Crystal	Space group	Case	Functional	Result
monoclinic IrPtSi2	P21/m, no. 11	+1.5% isotropic strain within the (001) plane	GGA-PBE	maximum distance from Ir to its first-shell neighbors 3.016 Å; lattice strain Δd/d0 of the (001) planes -1.243 %
orthorhombic IrCu3Al8	C222, no. 21	+1.5% isotropic strain within the (010) plane	r²SCAN	maximum distance from Ir to its first-shell neighbors 2.589 Å; lattice strain Δd/d0 of the (010) planes -1.154 %
monoclinic Ir2Co3Ni	C2/m, no. 12	uniaxially strained by +1.2% along [001]	GGA-PBEsol	maximum distance from Ir to its first-shell neighbors 2.649 Å; mean transverse strain ε_trans -0.319 %
orthorhombic LiIrAu	Imma, no. 74	uniaxially strained by -1.2% along [100]	GGA-PBEsol	maximum distance from Ir to its first-shell neighbors 2.671 Å; mean transverse strain ε_trans 0.370 %
orthorhombic W6Ir5Pt	Pmm2, no. 25	-	r²SCAN	maximum distance from Ir to its first-shell neighbors 2.818 Å
orthorhombic Ru2IrNi	Pmm2, no. 25	uniaxially strained by +1% along [100]	GGA-PBEsol	maximum distance from Ir to its first-shell neighbors 2.711 Å; mean transverse strain ε_trans -0.270 %
orthorhombic Ir2Se3	Pbcn, no. 60	+3% isotropic strain within the (001) plane	GGA-PBEsol	maximum distance from Ir to its first-shell neighbors 2.563 Å; lattice strain Δd/d0 of the (001) planes -2.507 %
Na4RuIrO6	C2	+0.5% uniaxial strain along [100]	GGA-PBEsol	maximum distance from Ir to its first-shell neighbors 2.056 Å; mean transverse strain ε_trans -0.142 %
orthorhombic IrPtGe2	Pmn21, no. 31	+0.8% isotropic strain within the (001) plane	r²SCAN	maximum distance from Ir to its first-shell neighbors 3.104 Å; lattice strain Δd/d0 of the (001) planes -0.797 %
monoclinic Pt3IrGe2Si2	Pm, no. 6	+1.5% isotropic strain within the (010) plane	GGA-PBEsol	maximum distance from Ir to its first-shell neighbors 3.026 Å; lattice strain Δd/d0 of the (010) planes -1.837 %
orthorhombic IrNi2Au	Pmmm, no. 47	external pressure of 3 GPa	GGA-PBE	maximum distance from Ir to its first-shell neighbors 2.776 Å; volumetric strain -1.476 %
orthorhombic IrCo3	Cmmm, no. 65	+1.5% isotropic strain within the (001) plane	GGA-PBEsol	maximum distance from Ir to its first-shell neighbors 2.570 Å; lattice strain Δd/d0 of the (001) planes -0.845 %
orthorhombic Ru3Ir5	Amm2, no. 38	-	r²SCAN	maximum distance from Ir to its first-shell neighbors 2.739 Å
orthorhombic FeIrNi2	Pmm2, no. 25	external pressure of 6 GPa	GGA-PBE	maximum distance from Ir to its first-shell neighbors 2.646 Å; volumetric strain -2.591 %
monoclinic IrPt3Si4	Pm, no. 6	-2.25% isotropic strain within the (001) plane	GGA-PBE	maximum distance from Ir to its first-shell neighbors 2.976 Å; lattice strain Δd/d0 of the (001) planes 2.087 %
orthorhombic WIrO4	Cmmm, no. 65	-	LDA	maximum distance from Ir to its first-shell neighbors 1.997 Å
monoclinic Ti4W3IrSi8	Pm, no. 6	external pressure of 8 GPa	GGA-PBEsol	maximum distance from Ir to its first-shell neighbors 2.555 Å; volumetric strain -3.808 %
orthorhombic IrMoO5	Amm2, no. 38	-1.2% isotropic strain within the (001) plane	r²SCAN	maximum distance from Ir to its first-shell neighbors 2.056 Å; lattice strain Δd/d0 of the (001) planes 0.525 %
orthorhombic IrPt2	Immm, no. 71	+3% isotropic strain within the (001) plane	GGA-PBE	maximum distance from Ir to its first-shell neighbors 2.883 Å; lattice strain Δd/d0 of the (001) planes -2.258 %
orthorhombic HfRu2IrO8	Pmmm, no. 47	+3% isotropic strain within the (100) plane	GGA-PBE	maximum distance from Ir to its first-shell neighbors 2.035 Å; lattice strain Δd/d0 of the (100) planes -1.866 %
monoclinic IrCoSi2	P21, no. 4	uniaxially strained by +1.2% along [001]	GGA-PBEsol	maximum distance from Ir to its first-shell neighbors 2.870 Å; mean transverse strain ε_trans -0.431 %
monoclinic IrCuAs2I2	P21/c, no. 14	external pressure of 8 GPa	PBE+D3(BJ)	maximum distance from Ir to its first-shell neighbors 2.559 Å; volumetric strain -8.344 %
orthorhombic Mo2IrCu	Pmm2, no. 25	external pressure of 2 GPa	GGA-PBEsol	maximum distance from Ir to its first-shell neighbors 2.786 Å; volumetric strain -0.684 %
orthorhombic Ir2PtNiSi4	Amm2, no. 38	-2.4% isotropic strain within the (010) plane	GGA-PBEsol	maximum distance from Ir to its first-shell neighbors 2.544 Å; lattice strain Δd/d0 of the (010) planes 4.710 %
monoclinic TiPtIr2Si4	Pm, no. 6	uniaxially strained by -1.5% along [001]	GGA-PBEsol	maximum distance from Ir to its first-shell neighbors 3.007 Å; mean transverse strain ε_trans 0.586 %
monoclinic Ir2Co5Ni	C2/m, no. 12	uniaxially strained by -1.6% along [100]	GGA-PBEsol	maximum distance from Ir to its first-shell neighbors 2.586 Å; mean transverse strain ε_trans 0.406 %
orthorhombic Ti2IrNiSi2	Pmn21, no. 31	-1.5% isotropic strain within the (100) plane	r²SCAN	maximum distance from Ir to its first-shell neighbors 2.381 Å; lattice strain Δd/d0 of the (100) planes 1.495 %
orthorhombic RuIr2NbO8	Cmm2, no. 35	-0.5% isotropic strain within the (001) plane	GGA-PBEsol	maximum distance from Ir to its first-shell neighbors 2.065 Å; lattice strain Δd/d0 of the (001) planes 0.514 %
orthorhombic HfIr3Rh3As4	Amm2, no. 38	-1% isotropic strain within the (100) plane	GGA-PBE	maximum distance from Ir to its first-shell neighbors 2.972 Å; lattice strain Δd/d0 of the (100) planes 1.267 %
orthorhombic W2IrAg	Pmm2, no. 25	external pressure of 6 GPa	GGA-PBE	maximum distance from Ir to its first-shell neighbors 2.844 Å; volumetric strain -2.127 %
orthorhombic CaIrS2O	Cmcm, no. 63	-	r²SCAN	maximum distance from Ir to its first-shell neighbors 2.347 Å
orthorhombic WRuIr2	Pmm2, no. 25	uniaxially strained by -1% along [001]	GGA-PBEsol	maximum distance from Ir to its first-shell neighbors 2.782 Å; mean transverse strain ε_trans 0.243 %